Relaxed structures from a DFT study of Ni at the Σ3 (110) twist grain boundary in bcc Mo

They can include metastable forms and reference structures, such as a clean host or a free molecule. Learned potentials proposed many of the starting structures, and made any amorphous part.

A periodic cell (155 Mo and 1 Ni atoms), relaxed in r2SCAN with the first 24 atoms held:
156
Lattice="7.7178 5.4573 0 -7.7178 5.4573 0 -1.2939 -1.0299 29.1011" pbc="T T T"
Mo -3.859 4.106 0.008
Mo 3.859 4.106 0.008
Mo -3.859 6.834 0.008
Mo 3.859 6.834 0.008
Mo -1.278 2.285 0.075
Mo 1.276 3.164 0.08
Mo -1.278 5.014 0.075
Mo 6.44 5.014 0.075
Mo -6.442 5.892 0.08
Mo 1.276 5.893 0.08
Mo -1.278 7.742 0.075
Mo 1.276 8.621 0.08
Mo -3.873 1.317 26.81
Mo 1.288 2.204 26.816
Mo -3.873 4.046 26.81
Mo 3.845 4.046 26.81
Mo -6.43 4.932 26.816
Mo 1.288 4.933 26.816
Mo -3.873 6.774 26.81
Mo 1.288 7.661 26.816
Mo -1.293 0.379 26.88
Mo -1.293 3.108 26.88
Mo -1.293 5.836 26.88
Mo -1.293 8.565 26.88
Mo -0.003 1.373 2.289
Mo 2.571 2.288 2.276
Mo -2.578 3.192 2.276
Mo -0.003 4.102 2.289
Mo -5.147 5.017 2.276
Mo 2.572 5.017 2.276
Mo -2.577 5.921 2.277
Mo 5.141 5.92 2.276
Mo -0.004 6.831 2.289
Mo 2.572 7.746 2.276
Mo -2.577 8.65 2.276
Mo -0.004 9.559 2.29
Mo -1.295 2.297 4.508
Mo 1.28 3.203 4.506
Mo -3.865 4.114 4.504
Mo 3.852 4.114 4.503
Mo -1.294 5.028 4.508
Mo 6.424 5.028 4.508
Mo -6.436 5.931 4.507
Mo 1.281 5.933 4.506
Mo -3.866 6.843 4.502
Mo 3.852 6.843 4.502
Mo -1.295 7.755 4.508
Mo 1.28 8.659 4.507
Mo -0.012 1.397 6.741
Mo 2.564 2.305 6.743
Mo -2.586 3.218 6.735
Mo -0.012 4.127 6.737
Mo -5.154 5.035 6.741
Mo 2.563 5.035 6.739
Mo -2.587 5.948 6.74
Mo 5.132 5.947 6.739
Mo -0.012 6.856 6.74
Mo 2.563 7.764 6.742
Mo -2.587 8.675 6.738
Mo -0.012 9.583 6.739
Mo -1.301 2.32 8.972
Mo 1.27 3.229 8.96
Mo -3.872 4.139 8.978
Mo 3.841 4.137 8.975
Mo -1.301 5.047 8.963
Mo 6.411 5.041 8.977
Mo -6.444 5.952 8.971
Mo 1.27 5.956 8.969
Mo -3.875 6.866 8.976
Mo 3.843 6.865 8.97
Mo -1.303 7.781 8.974
Mo 1.278 8.691 8.977
Mo -0.017 1.426 11.18
Mo 2.55 2.333 11.2
Mo -2.597 3.236 11.196
Mo -0.021 4.154 11.187
Mo -5.143 5.088 11.229
Mo 2.555 5.058 11.193
Mo -2.596 5.971 11.208
Mo 5.126 5.965 11.192
Mo -0.021 6.88 11.184
Mo 2.553 7.782 11.197
Mo -2.613 8.667 11.221
Mo -0.016 9.61 11.19
Mo -1.298 2.363 13.383
Mo 1.273 3.231 13.39
Mo -3.885 4.109 13.445
Mo 3.848 4.129 13.44
Mo -1.34 5.121 13.392
Mo 6.417 5.095 13.375
Mo -6.447 5.966 13.399
Mo 1.255 5.969 13.394
Mo 3.842 6.846 13.447
Mo -1.304 7.844 13.399
Mo 1.271 8.7 13.397
Ni -3.892 6.845 13.45
Mo -0.009 1.28 15.674
Mo -2.596 2.156 15.734
Mo 2.58 3.009 15.699
Mo -0.014 4.011 15.684
Mo -2.598 4.885 15.727
Mo 5.121 4.875 15.727
Mo -5.139 5.756 15.693
Mo 2.563 5.768 15.742
Mo -0.025 6.739 15.687
Mo -2.608 7.591 15.69
Mo -0.017 9.466 15.687
Mo -5.155 3.035 15.759
Mo -1.297 0.346 17.932
Mo 1.279 2.164 17.92
Mo -1.295 3.076 17.929
Mo -3.873 3.984 17.94
Mo 3.852 3.972 17.93
Mo -6.45 4.901 17.942
Mo 1.277 4.89 17.923
Mo -1.301 5.807 17.932
Mo -3.865 6.708 17.939
Mo 3.85 6.704 17.948
Mo 1.271 7.625 17.939
Mo -1.293 8.533 17.939
Mo -0.01 3.995 20.149
Mo -5.154 5.814 20.15
Mo -0.012 1.267 20.153
Mo -2.581 2.18 20.157
Mo -5.157 3.083 20.158
Mo 2.561 3.083 20.155
Mo -2.579 4.906 20.161
Mo 5.139 4.905 20.16
Mo 2.563 5.808 20.154
Mo -0.01 6.723 20.152
Mo -2.581 7.635 20.154
Mo -0.011 9.454 20.153
Mo -1.295 0.369 22.393
Mo -3.866 1.28 22.388
Mo 1.276 2.184 22.387
Mo -1.293 3.096 22.394
Mo -3.868 4.01 22.389
Mo 3.851 4.008 22.388
Mo -6.444 4.913 22.389
Mo 1.274 4.913 22.389
Mo -1.296 5.826 22.392
Mo -3.866 6.738 22.389
Mo 1.274 7.64 22.389
Mo -1.294 8.554 22.394
Mo -0.01 1.292 24.615
Mo -2.579 2.195 24.615
Mo -5.154 3.109 24.603
Mo 2.563 3.109 24.603
Mo -7.728 4.021 24.614
Mo -0.01 4.02 24.613
Mo -2.577 4.922 24.615
Mo 5.139 4.923 24.615
Mo -5.155 5.838 24.604
Mo 2.564 5.837 24.603
Mo -0.01 6.749 24.615
Mo -2.578 7.651 24.614

A periodic cell (155 Mo and 1 Ni atoms), relaxed in r2SCAN with the first 24 atoms held:
156
Lattice="7.7178 5.4573 0 -7.7178 5.4573 0 -1.2939 -1.0299 29.1011" pbc="T T T"
Mo -3.859 4.106 0.008
Mo 3.859 4.106 0.008
Mo -3.859 6.834 0.008
Mo 3.859 6.834 0.008
Mo -1.278 2.285 0.075
Mo 1.276 3.164 0.08
Mo -1.278 5.014 0.075
Mo 6.44 5.014 0.075
Mo -6.442 5.892 0.08
Mo 1.276 5.893 0.08
Mo -1.278 7.742 0.075
Mo 1.276 8.621 0.08
Mo -3.873 1.317 26.81
Mo 1.288 2.204 26.816
Mo -3.873 4.046 26.81
Mo 3.845 4.046 26.81
Mo -6.43 4.932 26.816
Mo 1.288 4.933 26.816
Mo -3.873 6.774 26.81
Mo 1.288 7.661 26.816
Mo -1.293 0.379 26.88
Mo -1.293 3.108 26.88
Mo -1.293 5.836 26.88
Mo -1.293 8.565 26.88
Mo 0 1.362 2.289
Mo 2.575 2.276 2.276
Mo -2.575 3.182 2.276
Mo 0 4.09 2.29
Mo -5.143 5.005 2.276
Mo 2.575 5.005 2.276
Mo -2.573 5.91 2.275
Mo 5.144 5.91 2.277
Mo 0 6.82 2.29
Mo 2.573 7.734 2.275
Mo -2.574 8.638 2.276
Mo 0 9.549 2.29
Mo -1.287 2.276 4.508
Mo 1.286 3.181 4.507
Mo -3.86 4.093 4.498
Mo 3.858 4.093 4.5
Mo -1.289 5.006 4.506
Mo 6.429 5.005 4.508
Mo -6.432 5.91 4.508
Mo 1.288 5.909 4.507
Mo -3.859 6.824 4.502
Mo 3.858 6.821 4.503
Mo -1.289 7.734 4.508
Mo 1.287 8.639 4.505
Mo -0.002 1.365 6.742
Mo 2.574 2.276 6.736
Mo -2.579 3.187 6.731
Mo -0.002 4.093 6.738
Mo -5.142 5.001 6.732
Mo 2.567 4.993 6.748
Mo -2.578 5.914 6.738
Mo 5.14 5.912 6.734
Mo -0.001 6.823 6.735
Mo 2.575 7.731 6.74
Mo -2.571 8.652 6.746
Mo -0.001 9.552 6.738
Mo -1.298 2.28 8.957
Mo 1.263 3.15 9.001
Mo -3.862 4.095 8.97
Mo 3.856 4.095 8.968
Mo -1.29 5.007 8.962
Mo 6.448 5.041 9.001
Mo -6.427 5.91 8.957
Mo 1.285 5.911 8.965
Mo -3.864 6.823 8.968
Mo 3.858 6.824 8.968
Mo -1.29 7.736 8.966
Mo 1.284 8.641 8.961
Ni -0.004 1.374 11.156
Mo 2.578 2.278 11.184
Mo -2.553 3.165 11.178
Mo -0.011 4.094 11.173
Mo -5.173 5.025 11.18
Mo 2.561 4.999 11.184
Mo -2.577 5.915 11.188
Mo 5.133 5.911 11.185
Mo -0.003 6.827 11.177
Mo 2.571 7.732 11.189
Mo -2.569 8.648 11.184
Mo 0.003 9.559 11.171
Mo 1.246 3.131 13.323
Mo 6.467 5.068 13.318
Mo -1.287 2.328 13.374
Mo -3.863 4.079 13.444
Mo 3.854 4.079 13.445
Mo -1.278 5.025 13.373
Mo -6.44 5.881 13.377
Mo 1.277 5.898 13.382
Mo -3.862 6.806 13.437
Mo 3.855 6.81 13.438
Mo -1.281 7.762 13.377
Mo 1.275 8.635 13.379
Mo 0 1.307 15.671
Mo -2.585 2.206 15.736
Mo -5.139 3.096 15.741
Mo 2.566 3.104 15.718
Mo -0.003 4.035 15.662
Mo -2.587 4.938 15.732
Mo 5.143 4.934 15.709
Mo -5.141 5.83 15.743
Mo 2.581 5.827 15.745
Mo -0.004 6.767 15.671
Mo -2.59 7.666 15.737
Mo -0.003 9.5 15.663
Mo -1.288 0.382 17.927
Mo 1.28 2.212 17.927
Mo -1.288 3.111 17.93
Mo -3.861 4.022 17.945
Mo 3.857 4.022 17.939
Mo -6.438 4.939 17.931
Mo 1.28 4.937 17.93
Mo -1.288 5.84 17.933
Mo 3.858 6.748 17.942
Mo -3.863 6.754 17.942
Mo 1.279 7.668 17.934
Mo -1.289 8.571 17.93
Mo -0.006 1.297 20.149
Mo -2.574 2.208 20.157
Mo -5.15 3.113 20.155
Mo 2.566 3.113 20.155
Mo -0.005 4.025 20.15
Mo -2.574 4.938 20.156
Mo 5.144 4.938 20.156
Mo -5.152 5.843 20.156
Mo 2.567 5.841 20.155
Mo -0.006 6.755 20.151
Mo -2.574 7.667 20.155
Mo -0.006 9.484 20.15
Mo -1.291 0.388 22.396
Mo -3.863 1.301 22.389
Mo 1.278 2.205 22.389
Mo -1.29 3.117 22.394
Mo -3.863 4.03 22.389
Mo 3.855 4.029 22.389
Mo -6.44 4.933 22.388
Mo 1.278 4.933 22.388
Mo -1.291 5.846 22.395
Mo -3.863 6.759 22.389
Mo 1.278 7.662 22.388
Mo -1.291 8.574 22.395
Mo -0.008 1.302 24.614
Mo -2.576 2.205 24.614
Mo -5.152 3.12 24.603
Mo 2.565 3.12 24.603
Mo -7.725 4.031 24.614
Mo -0.008 4.031 24.614
Mo -2.576 4.934 24.614
Mo 5.141 4.934 24.614
Mo -5.152 5.849 24.603
Mo 2.565 5.849 24.603
Mo -0.008 6.76 24.614
Mo -2.576 7.662 24.614

A slab (155 Mo and 1 Ni atoms), relaxed in r2SCAN with the first 24 atoms held:
156
Lattice="7.7178 5.4573 0 -7.7178 5.4573 0 0 0 39.62" pbc="T T F"
Mo 1.286 2.173 17.513
Mo -3.873 4.019 17.513
Mo 3.845 4.019 17.513
Mo -6.432 4.901 17.513
Mo 1.286 4.902 17.513
Mo -3.873 6.747 17.513
Mo 3.845 6.748 17.513
Mo 1.286 7.63 17.513
Mo -1.294 3.096 17.575
Mo -1.294 5.824 17.575
Mo 6.424 5.825 17.575
Mo -1.294 8.553 17.575
Mo 2.565 3.096 19.814
Mo -5.153 5.824 19.814
Mo 2.565 5.825 19.814
Mo 2.565 8.553 19.814
Mo -0.017 2.171 19.882
Mo -2.57 4.021 19.882
Mo 5.148 4.021 19.882
Mo -0.017 4.9 19.882
Mo -2.57 6.75 19.882
Mo 5.148 6.75 19.882
Mo -0.017 7.628 19.882
Mo -0.017 10.357 19.882
Mo -0.008 1.278 6.501
Mo -2.58 2.184 6.501
Mo 2.565 3.095 6.501
Mo -0.009 4.006 6.501
Mo -2.58 4.913 6.501
Mo 5.138 4.913 6.501
Mo -5.153 5.824 6.501
Mo 2.564 5.824 6.501
Mo -0.008 6.735 6.501
Mo -2.58 7.642 6.501
Mo 2.565 8.553 6.501
Mo -0.009 9.464 6.501
Mo 1.278 2.186 8.619
Mo -1.294 3.095 8.621
Mo -3.867 4.005 8.619
Mo 3.851 4.005 8.619
Mo -6.439 4.915 8.619
Mo 1.278 4.915 8.619
Mo -1.294 5.824 8.621
Mo 6.424 5.824 8.621
Mo -3.867 6.734 8.619
Mo 3.851 6.734 8.619
Mo 1.278 7.643 8.619
Mo -1.294 8.553 8.621
Mo -0.009 1.276 10.858
Mo -2.579 2.186 10.858
Mo 2.565 3.096 10.859
Mo -0.009 4.005 10.858
Mo -2.579 4.915 10.858
Mo 5.139 4.915 10.858
Mo -5.153 5.824 10.859
Mo 2.565 5.824 10.859
Mo -0.009 6.733 10.858
Mo -2.579 7.644 10.858
Mo 2.565 8.553 10.859
Mo -0.009 9.462 10.858
Mo 1.277 2.183 13.091
Mo -1.294 3.096 13.097
Mo -3.865 4.008 13.091
Mo 3.853 4.008 13.091
Mo -6.441 4.912 13.091
Mo 1.277 4.912 13.091
Mo -1.294 5.824 13.097
Mo 6.424 5.824 13.097
Mo -3.865 6.737 13.091
Mo 3.853 6.737 13.091
Mo 1.277 7.641 13.091
Mo -1.294 8.553 13.097
Mo -0.009 1.279 15.316
Mo -2.578 2.184 15.316
Mo 2.565 3.096 15.305
Mo -0.009 4.008 15.316
Mo -2.578 4.912 15.316
Mo 5.139 4.912 15.316
Mo -5.152 5.824 15.305
Mo 2.565 5.824 15.305
Mo -0.009 6.736 15.316
Mo -2.578 7.641 15.316
Mo 2.565 8.553 15.305
Mo -0.009 9.465 15.316
Mo 1.282 1.279 22.078
Mo -1.293 3.095 22.088
Mo 1.281 4.007 22.079
Mo -3.867 4.912 22.077
Mo 3.851 4.913 22.077
Mo -1.293 5.825 22.09
Mo 6.425 5.824 22.091
Mo 1.282 6.736 22.078
Mo -3.868 7.641 22.079
Mo 3.85 7.641 22.078
Mo -1.293 8.552 22.088
Mo 1.283 9.465 22.079
Mo -0.003 2.183 24.306
Mo 2.568 3.098 24.299
Mo -2.58 4.007 24.306
Mo 5.138 4.008 24.308
Mo -0.005 4.91 24.306
Mo -5.152 5.825 24.3
Mo 2.566 5.824 24.301
Mo -2.581 6.735 24.307
Mo 5.138 6.737 24.307
Mo -0.004 7.64 24.307
Mo 2.567 8.554 24.3
Mo -0.005 10.367 24.305
Mo 1.282 1.275 26.53
Mo -1.293 3.096 26.54
Mo 1.282 4.004 26.538
Mo -3.864 4.913 26.54
Mo 3.851 4.915 26.535
Mo -1.292 5.824 26.535
Mo 6.427 5.823 26.536
Mo 1.282 6.732 26.532
Mo -3.867 7.644 26.535
Mo 3.852 7.644 26.535
Mo -1.291 8.553 26.535
Mo 1.282 9.46 26.537
Mo -0.001 2.18 28.764
Mo 2.567 3.095 28.763
Mo -2.577 4.005 28.771
Mo 5.141 4.005 28.761
Mo -0.003 4.918 28.761
Mo -5.154 5.828 28.762
Mo 2.574 5.832 28.77
Mo -2.576 6.735 28.763
Mo 5.139 6.732 28.763
Mo -0.011 7.634 28.772
Mo 2.565 8.547 28.76
Mo -0.005 10.371 28.765
Mo 1.281 1.276 31.025
Mo -1.262 3.077 30.971
Mo 1.283 4.013 31.008
Mo -3.893 4.931 30.973
Mo 3.853 4.917 31.003
Mo -1.311 5.795 31.029
Mo 6.418 5.817 31.015
Mo 1.282 6.733 31
Mo -3.855 7.648 31.015
Mo 3.875 7.67 31.03
Mo -1.29 8.548 31.003
Mo 1.28 9.453 31.009
Ni -2.577 4.005 32.936
Mo -0.022 2.205 33.101
Mo 2.582 3.109 33.121
Mo 0.021 4.943 33.119
Mo -5.132 5.803 33.101
Mo 2.576 5.828 33.147
Mo 5.118 6.709 33.121
Mo -2.554 6.757 33.122
Mo -0.011 7.635 33.146
Mo 2.543 8.522 33.119
Mo -0.018 10.356 33.12
Mo 5.141 4.005 33.155

A slab (156 Mo and 1 Ni atoms), relaxed in r2SCAN with the first 24 atoms held:
157
Lattice="7.7178 5.4573 0 -7.7178 5.4573 0 0 0 39.62" pbc="T T F"
Mo 1.286 2.173 17.513
Mo -3.873 4.019 17.513
Mo 3.845 4.019 17.513
Mo -6.432 4.901 17.513
Mo 1.286 4.902 17.513
Mo -3.873 6.747 17.513
Mo 3.845 6.748 17.513
Mo 1.286 7.63 17.513
Mo -1.294 3.096 17.575
Mo -1.294 5.824 17.575
Mo 6.424 5.825 17.575
Mo -1.294 8.553 17.575
Mo 2.565 3.096 19.814
Mo -5.153 5.824 19.814
Mo 2.565 5.825 19.814
Mo 2.565 8.553 19.814
Mo -0.017 2.171 19.882
Mo -2.57 4.021 19.882
Mo 5.148 4.021 19.882
Mo -0.017 4.9 19.882
Mo -2.57 6.75 19.882
Mo 5.148 6.75 19.882
Mo -0.017 7.628 19.882
Mo -0.017 10.357 19.882
Mo -0.008 1.278 6.5
Mo -2.579 2.185 6.5
Mo 2.565 3.096 6.501
Mo -0.008 4.007 6.5
Mo -2.579 4.914 6.5
Mo 5.138 4.913 6.5
Mo -5.152 5.825 6.501
Mo 2.565 5.825 6.501
Mo -0.008 6.736 6.5
Mo -2.579 7.642 6.5
Mo 2.565 8.553 6.501
Mo -0.008 9.464 6.5
Mo 1.279 2.186 8.619
Mo -1.293 3.096 8.621
Mo -3.866 4.005 8.619
Mo 3.852 4.005 8.619
Mo -6.439 4.915 8.619
Mo 1.279 4.915 8.619
Mo -1.293 5.825 8.621
Mo 6.424 5.825 8.621
Mo -3.866 6.734 8.619
Mo 3.852 6.734 8.619
Mo 1.279 7.644 8.619
Mo -1.293 8.553 8.621
Mo -0.008 1.276 10.858
Mo -2.579 2.187 10.858
Mo 2.565 3.096 10.859
Mo -0.008 4.005 10.858
Mo -2.579 4.915 10.858
Mo 5.139 4.915 10.858
Mo -5.152 5.825 10.859
Mo 2.565 5.824 10.859
Mo -0.008 6.734 10.858
Mo -2.579 7.644 10.858
Mo 2.565 8.553 10.859
Mo -0.008 9.462 10.858
Mo 1.278 2.183 13.091
Mo -1.293 3.096 13.097
Mo -3.864 4.008 13.091
Mo 3.853 4.008 13.091
Mo -6.44 4.912 13.091
Mo 1.277 4.912 13.091
Mo -1.293 5.825 13.097
Mo 6.424 5.824 13.097
Mo -3.864 6.737 13.09
Mo 3.853 6.737 13.091
Mo 1.277 7.641 13.091
Mo -1.294 8.553 13.097
Mo -0.009 1.279 15.316
Mo -2.578 2.184 15.316
Mo 2.565 3.096 15.305
Mo -0.009 4.008 15.316
Mo -2.578 4.913 15.316
Mo 5.14 4.913 15.316
Mo -5.152 5.825 15.305
Mo 2.565 5.824 15.305
Mo -0.009 6.736 15.316
Mo -2.578 7.641 15.316
Mo 2.565 8.553 15.304
Mo -0.009 9.465 15.316
Mo 1.281 1.28 22.079
Mo -1.294 3.096 22.089
Mo 1.281 4.008 22.078
Mo -3.868 4.913 22.078
Mo 3.849 4.913 22.078
Mo -1.293 5.825 22.089
Mo 6.424 5.824 22.089
Mo 1.281 6.737 22.078
Mo -3.868 7.641 22.077
Mo 3.85 7.641 22.077
Mo -1.293 8.553 22.09
Mo 1.281 9.466 22.078
Mo -0.006 2.183 24.305
Mo 2.566 3.096 24.301
Mo -2.581 4.008 24.304
Mo 5.136 4.008 24.305
Mo -0.006 4.912 24.304
Mo -5.152 5.825 24.299
Mo 2.566 5.825 24.298
Mo -2.581 6.737 24.307
Mo 5.137 6.737 24.306
Mo -0.005 7.642 24.305
Mo 2.565 8.554 24.3
Mo -0.006 10.37 24.306
Mo 1.281 1.276 26.537
Mo -1.292 3.097 26.536
Mo 1.282 4.004 26.532
Mo -3.868 4.917 26.537
Mo 3.851 4.915 26.537
Mo -1.295 5.826 26.532
Mo 6.424 5.823 26.536
Mo 1.28 6.732 26.536
Mo -3.867 7.645 26.535
Mo 3.85 7.645 26.534
Mo -1.294 8.554 26.537
Mo 1.281 9.464 26.536
Mo -0.01 2.18 28.762
Mo 2.565 3.095 28.762
Mo -2.583 4.002 28.761
Mo 5.138 4.004 28.77
Mo -0.007 4.915 28.768
Mo -5.151 5.827 28.769
Mo 2.569 5.829 28.76
Mo -2.578 6.736 28.763
Mo 5.138 6.734 28.766
Mo -0.005 7.649 28.762
Mo 2.566 8.554 28.764
Mo -0.008 10.372 28.766
Mo 1.277 1.278 31.013
Mo -1.297 3.09 31
Mo 1.267 4.013 30.973
Mo -3.861 4.917 31.008
Mo 3.847 4.913 31.008
Mo -1.281 5.817 30.973
Mo 6.42 5.816 31.012
Mo 1.283 6.74 31.001
Mo -3.866 7.644 31.019
Mo 3.852 7.644 31.012
Mo -1.29 8.553 31.012
Mo 1.284 9.472 31.012
Mo -0.008 2.187 33.136
Mo -2.573 4.013 33.136
Mo -0.006 4.914 33.105
Mo 2.559 5.817 33.136
Mo 5.128 6.704 33.134
Mo -0.005 7.642 33.137
Mo 2.576 8.584 33.135
Mo -0.007 10.372 33.142
Mo 2.519 3.131 33.155
Mo 5.13 3.994 33.192
Mo -5.143 5.837 33.192
Mo -2.533 6.7 33.154
Ni -3.865 7.645 34.885

A slab (155 Mo and 1 Ni atoms), relaxed in r2SCAN with the first 24 atoms held:
156
Lattice="7.7178 5.4573 0 -7.7178 5.4573 0 0 0 39.62" pbc="T T F"
Mo 1.286 2.173 17.513
Mo -3.873 4.019 17.513
Mo 3.845 4.019 17.513
Mo -6.432 4.901 17.513
Mo 1.286 4.902 17.513
Mo -3.873 6.747 17.513
Mo 3.845 6.748 17.513
Mo 1.286 7.63 17.513
Mo -1.294 3.096 17.575
Mo -1.294 5.824 17.575
Mo 6.424 5.825 17.575
Mo -1.294 8.553 17.575
Mo 2.565 3.096 19.814
Mo -5.153 5.824 19.814
Mo 2.565 5.825 19.814
Mo 2.565 8.553 19.814
Mo -0.017 2.171 19.882
Mo -2.57 4.021 19.882
Mo 5.148 4.021 19.882
Mo -0.017 4.9 19.882
Mo -2.57 6.75 19.882
Mo 5.148 6.75 19.882
Mo -0.017 7.628 19.882
Mo -0.017 10.357 19.882
Mo -0.026 1.303 6.512
Mo -2.593 2.19 6.493
Mo 2.541 3.116 6.508
Mo 0.002 3.999 6.494
Mo -2.56 4.889 6.513
Mo 5.121 4.928 6.508
Mo 2.563 5.823 6.474
Mo 0.01 6.721 6.508
Mo -2.597 7.627 6.532
Mo 2.59 8.534 6.507
Mo 0.015 9.483 6.532
Ni -5.155 5.824 6.697
Mo 1.298 2.156 8.598
Mo -1.294 3.096 8.629
Mo -3.885 4.036 8.598
Mo 3.842 4.012 8.611
Mo 1.278 4.911 8.622
Mo -1.292 5.816 8.621
Mo 6.423 5.833 8.621
Mo 3.853 6.738 8.623
Mo 1.289 7.637 8.611
Mo -1.293 8.553 8.602
Mo -6.47 4.897 8.654
Mo -3.835 6.753 8.653
Mo -0.011 1.28 10.863
Mo -2.585 2.196 10.851
Mo 2.563 3.098 10.861
Mo -0.002 3.996 10.851
Mo -2.576 4.912 10.863
Mo 5.14 4.915 10.857
Mo -5.153 5.825 10.853
Mo 2.566 5.825 10.863
Mo -0.009 6.735 10.857
Mo -2.575 7.65 10.861
Mo 2.568 8.551 10.862
Mo -0.013 9.456 10.861
Mo 1.278 2.183 13.091
Mo -1.293 3.096 13.099
Mo -3.865 4.009 13.091
Mo 3.854 4.009 13.09
Mo -6.439 4.914 13.085
Mo 1.276 4.913 13.091
Mo -1.293 5.825 13.095
Mo 6.424 5.825 13.095
Mo -3.866 6.735 13.085
Mo 3.854 6.736 13.091
Mo 1.277 7.641 13.09
Mo -1.294 8.553 13.102
Mo -0.008 1.278 15.315
Mo -2.577 2.184 15.314
Mo 2.566 3.094 15.303
Mo -0.01 4.008 15.314
Mo -2.579 4.914 15.315
Mo 5.138 4.915 15.318
Mo -5.152 5.825 15.305
Mo 2.565 5.825 15.303
Mo -0.007 6.734 15.318
Mo -2.577 7.643 15.315
Mo 2.564 8.555 15.303
Mo -0.01 9.463 15.315
Mo 1.281 1.279 22.078
Mo -1.294 3.096 22.09
Mo 1.281 4.008 22.078
Mo -3.868 4.913 22.078
Mo 3.85 4.913 22.078
Mo -1.294 5.825 22.089
Mo 6.424 5.825 22.089
Mo 1.281 6.737 22.078
Mo -3.868 7.642 22.078
Mo 3.849 7.641 22.078
Mo -1.294 8.553 22.089
Mo 1.281 9.465 22.078
Mo -0.006 2.184 24.305
Mo 2.565 3.096 24.299
Mo -2.581 4.008 24.305
Mo 5.136 4.008 24.305
Mo -0.006 4.912 24.305
Mo -5.152 5.825 24.299
Mo 2.565 5.825 24.299
Mo -2.581 6.737 24.305
Mo 5.136 6.737 24.305
Mo -0.006 7.641 24.305
Mo 2.566 8.553 24.299
Mo -0.006 10.37 24.305
Mo 1.281 1.276 26.534
Mo -1.294 3.096 26.535
Mo 1.281 4.005 26.534
Mo -3.868 4.916 26.534
Mo 3.85 4.916 26.534
Mo -1.294 5.825 26.535
Mo 6.424 5.825 26.535
Mo 1.281 6.733 26.534
Mo -3.868 7.645 26.534
Mo 3.85 7.645 26.534
Mo -1.294 8.553 26.535
Mo 1.281 9.462 26.534
Mo -0.008 2.186 28.764
Mo 2.565 3.096 28.763
Mo -2.579 4.006 28.764
Mo 5.138 4.006 28.764
Mo -0.008 4.915 28.764
Mo -5.152 5.825 28.763
Mo 2.565 5.825 28.763
Mo -2.579 6.735 28.764
Mo 5.138 6.735 28.764
Mo -0.008 7.643 28.764
Mo 2.565 8.553 28.763
Mo -0.008 10.372 28.764
Mo 1.279 1.277 31.006
Mo -1.294 3.096 31.006
Mo 1.279 4.006 31.006
Mo -3.866 4.915 31.006
Mo 3.852 4.915 31.006
Mo -1.294 5.825 31.006
Mo 6.424 5.825 31.006
Mo 1.279 6.734 31.006
Mo -3.866 7.644 31.006
Mo 3.852 7.644 31.006
Mo -1.294 8.553 31.006
Mo 1.279 9.463 31.006
Mo -0.007 2.186 33.133
Mo 2.566 3.096 33.133
Mo -2.58 4.007 33.133
Mo 5.138 4.006 33.133
Mo -0.007 4.914 33.132
Mo -5.153 5.825 33.133
Mo 2.565 5.825 33.133
Mo -2.58 6.735 33.133
Mo 5.138 6.735 33.132
Mo -0.007 7.643 33.133
Mo 2.565 8.554 33.133
Mo -0.007 10.372 33.133
